First-principles data

When a regular O atom (as a self-trapping site) near the interface of amorphous HfO2 on amorphous InGaZn4O7 (3.7 Å into the amorphous HfO2 from interface 1, at a site bonded to 2 Hf) is calculated with r²SCAN (remark: one site in one model; shallow levels aren't counted), the stable charge with the Fermi level at the VBM of amorphous InGaZn4O7 is 1 e and the stable charge with the Fermi level at the CBM of amorphous InGaZn4O7 is 0.00 e.